Compound, Case, Method, Remark, ¹⁷O isotropic hyperfine coupling constant [MHz], b(¹⁷O) in A∥ = a + 2b [MHz], Oxygen-17 quadrupole coupling constant (QCC) [MHz], Quadrupole asymmetry parameter, Voronoi atomic spin population ρ [electrons], s contribution to the site's PAW-sphere spin magnetisation [electrons]
alpha-quartz SiO2, "vacancy-carbon pair (V_O–C_Si), charge +1, spin 1/2, about C1 symmetry, nucleus: O with 1 C at 1.28 Å and 1 Si at 1.71 Å, 3.62 Å from the atom with the most spin", hybrid DFT (HSE06), this charge is never the stable one, -5.72, -1.14, -9.12, 0.55, 0.015, 0.001